Task: estimate the HSE06 result for a neutral Si antisite on the Sn site (Si_Sn) (4-fold site) in Sn3Ge2SiN8 (Cm, monoclinic) (supercell of 28 atoms).
Answer: calculated widest gap near the Fermi level 1.802 eV and calculated gap between filled and empty levels 1.802 eV

Task: estimate the MGGAC result for a neutral K vacancy (V_K) (site 2 of 2) in ferroelectric alpha-potassium tetrabromozincate (P21, monoclinic) (supercell of 28 atoms).
Answer: calculated widest gap near the Fermi level 5.409 eV and calculated gap between filled and empty levels 0.000 eV

Task: estimate the HSE06 result for a neutral P vacancy (site 1 of 2) in KNaMg2P2 (P4mm) (24-atom cell) (remark: doubtful: the k-mesh, or the interpolation on it, may be too coarse).
Answer: calculated widest gap near the Fermi level 0.804 eV, net spin moment of the cell 0.500 μB and largest spin moment on one atom 0.011 μB

Q: What does r2SCAN0 give for Ir substituting for Ta (Ir_Ta) in 6H-Ba4Ta2O9 (P63/m, hexagonal) (substitution level 1/4) (remark: doubtful)?
A: The calculated widest gap near the Fermi level is 2.445 eV.

Q: What does r2SCAN give for B substituting for Ga (next to 4 As) in Ga2Al4As5Sb (R3) (1 in 8)?
A: The calculated widest gap near the Fermi level is 1.051 eV and the calculated gap between filled and empty levels is 1.051 eV.

Task: estimate the CAM-B3LYP result for a neutral O vacancy (V_O) (site 3 of 3) in La2HfO5 (C2/c, monoclinic) (supercell of 48 atoms).
Answer: calculated widest gap near the Fermi level 3.918 eV and calculated gap between filled and empty levels 3.834 eV

Task: estimate the SOGGA result for a neutral Cu vacancy (V_Cu) in CuGaW2O8 (C2/c, monoclinic) (supercell of 48 atoms).
Answer: calculated widest gap near the Fermi level 1.196 eV and calculated gap between filled and empty levels 0.000 eV

Q: What does HSE06 give for Sn substituting for Bi (Sn_Bi) (site 1 of 2) in Rb3KNa2Bi2 (P3m1, trigonal) (substitution level 1/8)?
A: The calculated widest gap near the Fermi level is 0.349 eV, the calculated gap between filled and empty levels is 0.349 eV, the net spin moment of the cell is 3 μB and the largest spin moment on one atom is 0.503 μB.

Task: estimate the r2SCAN result for thortveitite-type scandium pyrogermanate.
Answer: calculated widest gap near the Fermi level 5.074 eV and calculated gap between filled and empty levels 5.074 eV

Task: estimate the r2SCAN+rVV10 result for Mg substituting for Al (next to 2 P and 2 Sb) in Al3PAsSb (C2221) (1 in 12).
Answer: calculated widest gap near the Fermi level 1.337 eV and calculated gap between filled and empty levels 0.000 eV

Task: estimate the HISS result for V2AlF9 (P-3m1, trigonal) (remark: doubtful).
Answer: calculated widest gap near the Fermi level 4.521 eV

Q: What does HSE06 give for neutral interstitial Mg (Mg_i) in Na2MgZrSe4 (P2/m, monoclinic) (supercell of 32 atoms)?
A: The calculated widest gap near the Fermi level is 1.389 eV, the net spin moment of the cell is 0.000 μB and the largest spin moment on one atom is 0.000 μB.

Q: What does r2SCAN0 give for Be12Cd4Zn8Te23Br (P3m1, trigonal) (remark: doubtful)?
A: The calculated widest gap near the Fermi level is 1.582 eV and the largest spin moment on one atom is 0.026 μB.

Q: What does PBEsol give for ordered Ga0.75Al0.25Sb (P-4m2, tetragonal)?
A: The calculated widest gap near the Fermi level is 0.285 eV and the calculated gap between filled and empty levels is 0.285 eV.

Task: estimate the r2SCAN result for Y3Cu3Sb4 (I-43d, cubic).
Answer: calculated widest gap near the Fermi level 0.440 eV and calculated gap between filled and empty levels 0.440 eV

Q: What does r2SCAN+rVV10 give for a neutral I vacancy (V_I) (2-fold site) in Zr6CI12 (R-3, rhombohedral) (supercell of 38 atoms) (remark: doubtful)?
A: The calculated widest gap near the Fermi level is 0.458 eV.

Task: estimate the vdW-DF2 result for Sn substituting for Sb (Sn_Sb) in ordered AlAs0.75Sb0.25 (I212121, orthorhombic) (substitution level 1/4).
Answer: calculated widest gap near the Fermi level 1.032 eV and calculated gap between filled and empty levels 0.000 eV

Q: What does r2SCAN give for Cr substituting for Al (Cr_Al) in chalcopyrite copper aluminum disulfide (substitution level 1/10)?
A: The calculated widest gap near the Fermi level is 1.459 eV and the calculated gap between filled and empty levels is 0.166 eV.
In the lab, undoped CuAlS2 (chalcopyrite, I-42d) shows a band gap of 3.49 eV (300 K, direct, electroreflectance).

Q: What does MVS give for neutral interstitial Al (Al_i) in SrAl2P2 (P63/mmc, hexagonal) (supercell of 40 atoms)?
A: The calculated widest gap near the Fermi level is 0.213 eV and the calculated gap between filled and empty levels is 0.000 eV.

Q: What does HISS give for Pd substituting for Si in alpha-cristobalite SiO2 (P41212) (1 in 8) (remark: doubtful)?
A: The calculated widest gap near the Fermi level is 2.550 eV.
Measurements on undoped SiO2 (phase not stated) find a band gap of 9.0 eV (indirect).

Q: What does DD-PBE0 give for H2VSeO5 (P-1, triclinic) (remark: doubtful)?
A: The calculated widest gap near the Fermi level is 3.720 eV.

Task: estimate the r2SCAN result for Ca substituting for Bi (Ca_Bi) in tetragonal zircon bismuth vanadate (I41/amd, tetragonal) (substitution level 1/6).
Answer: calculated widest gap near the Fermi level 2.668 eV and calculated gap between filled and empty levels 0.000 eV

Task: estimate the PBE0@PBE result for a neutral Ca vacancy (V_Ca) in calcium nitride bromide (R-3m, rhombohedral) (supercell of 28 atoms).
Answer: calculated widest gap near the Fermi level 2.386 eV, calculated gap between filled and empty levels 1.602 eV, net spin moment of the cell 2 μB and largest spin moment on one atom 0.190 μB

Task: estimate the PBEsol result for Mg substituting for Cu (Mg_Cu) in CaLaCuSe2Te (Cmcm, orthorhombic) (substitution level 1/6).
Answer: calculated widest gap near the Fermi level 0.879 eV and calculated gap between filled and empty levels 0.000 eV

Q: What does r2SCANh give for Sn substituting for Si (site 4 of 4) in Si7C2Ge5 (C2) (1 in 21)?
A: The calculated widest gap near the Fermi level is 1.112 eV and the calculated gap between filled and empty levels is 1.112 eV.

Q: What does HSE06+D3(BJ) give for a neutral Sb antisite on the Te site (Sb_Te) (site 2 of 3) in SbGaTe3 (P-1, triclinic) (supercell of 30 atoms)?
A: The calculated widest gap near the Fermi level is 0.425 eV and the calculated gap between filled and empty levels is 0.000 eV.

Q: What does r2SCANh give for C substituting for N (C_N) (site 1 of 4) in ScIn3Al4N8 (C2, monoclinic) (substitution level 1/16)?
A: The calculated widest gap near the Fermi level is 1.047 eV, the calculated gap between filled and empty levels is 0.953 eV, the net spin moment of the cell is 1 μB and the largest spin moment on one atom is 0.309 μB.

Task: estimate the HSE06 result for Mg5ZnO6 (P4/mmm, tetragonal).
Answer: calculated widest gap near the Fermi level 4.731 eV and calculated gap between filled and empty levels 4.731 eV

Task: estimate the HSE06 result for Cs substituting for Rb (Cs_Rb) in RbGaPH (P3m1, trigonal) (substitution level 1/9).
Answer: calculated widest gap near the Fermi level 2.541 eV and calculated gap between filled and empty levels 2.541 eV

Task: estimate the vdW-DF3-opt1 result for Sn substituting for Pb (Sn_Pb) in K2Pb2O3 (I213, cubic) (substitution level 1/8).
Answer: calculated widest gap near the Fermi level 1.391 eV and calculated gap between filled and empty levels 1.391 eV

Q: What does HISS give for Hf substituting for Bi (Hf_Bi) in BiRhF6 (R-3, rhombohedral) (substitution level 1/4)?
A: The calculated widest gap near the Fermi level is 3.074 eV, the calculated gap between filled and empty levels is 0.000 eV, the net spin moment of the cell is 1 μB and the largest spin moment on one atom is 0.274 μB.

Task: estimate the HSE06 result for Al substituting for Zn (Al_Zn) in Y2NiZnO6 (R-3, rhombohedral) (substitution level 1/4).
Answer: calculated widest gap near the Fermi level 0.876 eV, calculated gap between filled and empty levels 0.000 eV, net spin moment of the cell 1 μB and largest spin moment on one atom 0.509 μB